DFT results

Calculations on a •Si≡O_3 centre near the polar-face 4H-SiC/SiO2 interface (4.6 Å into the amorphous SiO2 from interface 1, the Si face, (0001), of 4H-SiC against SiO2, total charge 0, reaction: Si• + H2O → Si-OH + H) with r2SCAN (remark: one path at one site in one model; a higher saddle may be missing; more than one step, with one saddle converged; only H's modes are counted, with one too many at the saddle; not checked against measurements) yield a zero-point correction to the forward barrier (with hydrogen) of -0.006 eV, a zero-point correction to the forward barrier (with deuterium) of -0.004 eV, a zero-point correction to the reverse barrier (with hydrogen) of 0.271 eV, a zero-point correction to the reverse barrier (with deuterium) of 0.191 eV, a zero-point correction to the reaction energy (with hydrogen) of -0.277 eV and a zero-point correction to the reaction energy (with deuterium) of -0.196 eV.